## RuNiAl2 (P4/mmm, tetragonal), strained +4.5% in shear between [100] and [001]
PBEsol results
softest optical mode frequency at q = 0 (negative if unstable): 162.9 1/cm